First-principles data

crystal; symmetry; theory; remark; energy of mixing from PbO and BaO in the Pbcm structure [meV/atom]
BaPbO2; Pmc21, no. 26; HSE06+D3; doubtful: the cell and its end members may not have kept one structure; -40.11